DFT results

formula	space group	system	method	result
cubic In2 Pt1(111) surface	#225	3.7 Å film	PBE	average nearest-neighbour interatomic distance 2.765 angstrom; vertical distance between the film's topmost and bottommost nuclei 1.639 angstrom; min. internuclear distance 2.765 angstrom
monoclinic In4 S1 Se3	#12	free-standing 2D crystal, 1 layer	PBE+D3(BJ)	average nearest-neighbour interatomic distance 2.610 angstrom; thickness between the outermost atoms 5.429 angstrom; unit cell dimension a 3.975 angstrom; lattice parameter b 6.879 angstrom
rhombohedral Ge1 Li2 O6 W1(11-20) surface	#148	7.6 Å film	PBE	average nearest-neighbour interatomic distance 1.852 angstrom; vertical distance between the film's topmost and bottommost nuclei 8.277 angstrom; min. internuclear distance 1.736 angstrom
orthorhombic Si4 Ti1 Zr1(110) surface	#22	6.4 Å film	PBE	average nearest-neighbour interatomic distance 2.505 angstrom; vertical distance between the film's topmost and bottommost nuclei 5.735 angstrom; min. internuclear distance 2.430 angstrom